{"compound": "NiO10U3", "space_group": "P-1, No. 2", "system": "at 300 K", "method": "r²SCAN+U", "lattice thermal conductivity along the a axis [W m-1 K-1]": 4.7, "lattice thermal conductivity κl in the b direction [W m-1 K-1]": 5.2, "κL,c [W m-1 K-1]": 4.3}